DFT results

Within r²SCAN on r²SCAN+rVV10 geometries, an Al atom (bonded to C and 2 Cl, and to Ni of the surface) of intact adsorbed AlMeCl2 on bare NiAl (110) substrate (surface coverage 1.08 nm⁻²) is found to have an atoms-in-molecules (AIM) charge on Al in the ground state of 2.18 e, an Al Bader charge (core-hole state, incl. hole charge) of 1.59 e and a screening electrons gained by the adsorbate with the core hole (Bader count, which overstates charge transfer) of 1.23.

one Al atom on free-standing monolayer 1T-PtSe2 with one Pt vacancy (where it lands from below) was studied in r²SCAN+rVV10, where its QB(Al) equals 1.79 e, its Hirshfeld moment on Al equals 0.03 μB, its total magnetisation equals 1 μB and its r_min(Al–Se) equals 2.45 Å.

Within r2SCAN meta-GGA, N on O's site in rhombohedral LaAlO3 (R-3c) (charge -1) is found to have an Al Bader charge (mean of 2 atoms, 1.9 Å from defect centre) of 2.50 e, a Bader atomic charge at a single La site (distance to defect centre: 2.5 Å) of 2.09 e, a La Bader charge (mean of 2 atoms, 2.6 Å from defect centre) of 2.11 e, an O Bader charge (mean of 2 atoms, 2.7 Å from defect centre) of -1.56 e, an O Bader charge (mean of 6 atoms, 2.8 Å from defect centre) of -1.55 e and a Bader atomic charge at a single La site (distance to defect centre: 2.8 Å) of 2.12 e.

An Al atom (bonded to 3 C, and to O of the surface) of intact adsorbed AlEt3 on hydroxylated (0001) surface of α-Al2O3 with a bridging OH density of 15.3 nm⁻² (surface coverage 0.73 nm⁻²) was studied in r²SCAN on r²SCAN+rVV10 geometries, where its atoms-in-molecules (AIM) charge on Al in the ground state equals 2.31 e, its Al Bader charge (core-hole state, incl. hole charge) equals 2.34 e and its screening electrons gained by the adsorbate with the core hole (Bader count, which overstates charge transfer) equals 0.16.

Within r2SCAN meta-GGA, Al migration by the vacancy mechanism in CoSi2 (Fm-3m) (on Si's site, paired with a vacancy of Si) (remark: a structure wasn't relaxed in its final electronic state) is found to have an aluminum Bader net charge in the minimum-energy state of 2.20 e, a μ(Al) in the lowest-energy state of 0.0 μB, a relaxation volume Ω_rel of the lowest-energy state of -2.7 Å³, a closest Al-Co contact in the lowest-energy structure of 2.38 Å and a closest Al-Si contact in the lowest-energy structure of 2.61 Å.

Within r2SCAN meta-GGA, C(O)-Al(Si) in α-quartz SiO2 (charge +3, atom: Al with 4 O at 1.67 to 1.94 Å and 1 Si at 2.63 Å, part of the defect) is found to have a QTAIM atomic charge of Al in the ground state of 2.49 e.

Within r²SCAN on r²SCAN+rVV10 geometries, an Al atom (bonded to 2 O and 2 C; one of 2 alike) of gaseous isopropoxodimethylaluminium dimer ([AlMe2(OiPr)]2) (free gas-phase molecule) is found to have an atoms-in-molecules (AIM) charge on Al in the ground state of 2.35 e and an Al Bader charge (core-hole state, incl. hole charge) of 2.56 e.

an extra Al atom in borosilicate glass with four B to 15 Si (charge 0, mean over cells) was studied in r2SCAN meta-GGA (remark: the glass is a bond-switching model), where its QTAIM charge of Al at the transition state of migration equals 1.31 e, its total magnetic moment at the transition state of migration equals 1 μB, its distance from Al to its nearest atom at the transition state of migration equals 1.83 Å and its glass strain energy at the top of the migration barrier equals 5.90 eV.

A substitutional aluminum atom occupying the silicon site at the (0001) stacking fault of type I3 (T2) in Si (P63/mmc) (charge state -1) was studied in r²SCAN (VASP), where its QTAIM charge of Al in the site adjacent to the fault plane equals 1.9 e, its distance from Al on the site closest to the fault plane to its nearest Si neighbor equals 2.406 Å, its distance of the Al atom from its nominal position when occupying the site nearest the fault plane equals 0.01 Å, its Q_Bader(Al), far from the fault equals 1.9 e, its minimum Al–Si distance far from the fault plane equals 2.411 Å and its off-center displacement of Al far from the fault equals 0.00 Å.

An Al atom (bonded to 5 O at 1.73 to 2.16 Å; 3.9 Å into the amorphous Al2O3 from the electrode's outer plane) in a stack of amorphous Al2O3 sandwiched between TiN(001) electrodes with 5.2 additional O atoms/nm² was studied in r2SCAN meta-GGA (remark: one small model of the interface; the stack has a lower, rebuilt form), where its aluminum net charge from Bader partitioning of the ground-state density equals 2.59 e and its screening charge (electrons gained) on the core-hole atom in bands within roughly 1 eV of EF equals 0.00.

Within r²SCAN on r²SCAN+rVV10 geometries, an Al atom (bonded to 3 F, and to Cu of the surface) of intact adsorbed AlF3 on pristine Cu(111) (surface coverage 1.14 nm⁻²) is found to have an atoms-in-molecules (AIM) charge on Al in the ground state of 2.41 e, an Al Bader charge (core-hole state, incl. hole charge) of 2.21 e and a screening electrons gained by the adsorbate with the core hole (Bader count, which overstates charge transfer) of 1.10.

O(N)-B(Al) in wurtzite AlN (P63mc) (charge -1, atom: Al with 1 O at 1.83 Å and 3 N at 1.87 to 1.88 Å, 1.8 Å from the defect) was studied in r2SCAN meta-GGA, where its QTAIM atomic charge of Al in the ground state equals 2.42 e and its Bader charge difference Δq of Al (defective minus pristine crystal) equals 0.02 e.

Al on Hf's site next to a vacancy of O in monoclinic HfO2 (P21/c) (charge -1, on the O site with 4 Hf at 2.14 to 2.25 Å, atom: Al with 5 O at 1.85 to 2.05 Å, part of the defect) was studied in r2SCAN meta-GGA (remark: the vacancy's electrons may be shared out unevenly), where its QTAIM atomic charge of Al in the ground state equals 2.48 e.

An Al atom (bonded to 5 O at 1.73 to 2.00 Å; 4.1 Å into the amorphous Al2O3 from the electrode's outer plane) in a stack of metal-insulator-metal structure with Pt(111) electrodes and an amorphous Al2O3 dielectric was studied in r2SCAN meta-GGA (remark: one small model of the interface), where its aluminum net charge from Bader partitioning of the ground-state density equals 2.58 e and its screening charge (electrons gained) on the core-hole atom in bands within roughly 1 eV of EF equals 0.00.

Al migration by the vacancy mechanism in TiB2 (P6/mmm) (on Ti's site, paired with a vacancy of Ti) was studied in r2SCAN meta-GGA, where its Bader charge on Al at the saddle point equals 2.27 e, its Al magnetic moment at the saddle point equals 0.0 μB, its saddle-point relaxation volume equals 3.9 Å³, its closest Al-B contact in the saddle-point configuration equals 2.22 Å and its closest Al-Ti contact in the saddle-point configuration equals 2.56 Å.

Substitutional Al on the C site at the (4,4) quadruple Shockley stacking fault on the (0001) plane in SiC (P63mc) (4H polytype, Zhdanov notation read towards the Si face, charge state -1) was studied in r²SCAN (VASP), where its QTAIM charge of Al in the site adjacent to the fault plane equals 1.9 e, its distance from Al on the site closest to the fault plane to its nearest Si neighbor equals 2.175 Å, its distance of the Al atom from its nominal position when occupying the site nearest the fault plane equals 0.01 Å, its Q_Bader(Al), far from the fault equals 1.9 e, its minimum Al–Si distance far from the fault plane equals 2.175 Å and its off-center displacement of Al far from the fault equals 0.01 Å.

Within r2SCAN meta-GGA, an extra Al atom in amorphous Si4O5N2 (charge +1, mean over cells' lowest sites) (remark: a learned potential made the glass) is found to have a QB(Al) of 2.57 e and a total magnetisation of 0 μB.

Within r2SCAN meta-GGA, an extra Al atom in amorphous SiO2 with one OH group to six Si (charge +1, mean over cells) (remark: the glass is a bond-switching model) is found to have a QTAIM charge of Al at the transition state of migration of 1.94 e, a total magnetic moment at the transition state of migration of 0 μB, a distance from Al to its nearest atom at the transition state of migration of 1.69 Å and a glass strain energy at the top of the migration barrier of 5.35 eV.

Within r²SCAN on r²SCAN+rVV10 geometries, a surface Al atom (bonded to 6 Ru and 3 Al, and to Co of the adsorbate; level with the adsorbate-free surface's top heavy atom; one of 2 alike) beside intact adsorbed CoCp2 on bare RuAl (110) substrate (surface coverage 1.00 nm⁻²) (remark: partly dissociated, with a bond stretched by over 18%; at best metastable, as a reacted form is lower) is found to have an atoms-in-molecules (AIM) charge on Al in the ground state of 1.84 e and an Al Bader charge (core-hole state, incl. hole charge) of 0.39 e.

one Al atom on free-standing monolayer 1H-MoS2 with one S vacancy in the upper face, at 2% biaxial tension (where it lands from below) was studied in r²SCAN+rVV10, where its QB(Al) equals 1.01 e, its Hirshfeld moment on Al equals 0.01 μB, its total magnetisation equals 1 μB, its r_min(Al–S) equals 2.54 Å and its r_min(Al–Mo) equals 3.20 Å.

Al interstitial in a-MoN (relaxation started from the biggest holes in the network, averaged over sites) was studied in r2SCAN meta-GGA (remark: a learned potential made the glass), where its QTAIM charge of Al at the equilibrium position equals 2.40 e, its atoms-in-molecules (AIM) volume of Al at its stable site equals 4.2 Å³, its μ(Al) at the equilibrium site equals 0.0 μB and its first-neighbour distance of the Al atom at its local energy minimum equals 1.84 Å.

Within r2SCAN meta-GGA, v(As) in zincblende AlAs (F-43m) (charge state -1) (remark: the vacancy's electrons may be shared out unevenly) is found to have an Al Bader charge (mean of 4 atoms, 2.1 Å from defect centre) of 1.31 e, an As Bader charge (mean of 4 atoms, 3.7 Å from defect centre) of -1.91 e, an As Bader charge (mean of 8 atoms, 4.0 Å from defect centre) of -1.99 e and an Al Bader charge (mean of 4 atoms, 4.8 Å from defect centre) of 1.99 e.

Within r²SCAN+rVV10, Al on free-standing pristine graphene under +2% biaxial strain (tensile) (at its adsorption site) is found to have a QB(Al) of 0.84 e and a r_min(Al–C) of 2.54 Å.

Within r2SCAN meta-GGA, Al on Ta's site in amorphous Ta4N (mean over sites) (remark: a learned potential made the glass) is found to have a QB(Al) of 0.89 e, a volume of the Bader basin of Al of 10.7 Å³, a local moment on the Al atom of 0.0 μB and a separation of the aluminum atom from its closest neighbor of 2.12 Å.